wurtzite GaN in P63mc, Mg dopant on a Ga site neighboring a Mg dopant on a Ga site, charge -1, spin 1/2, about Cs symmetry, nucleus: Ga with 4 N at 1.91 to 1.96 Å, 3.7 Å from the atom with the most spin, mean of 2 alike
functional: PBEsol on HSE06 geometries
quadrupole coupling eQVzz/h of ⁶⁹Ga: -11.3 MHz
net spin on the atom (in its Voronoi cell): -0.001 electrons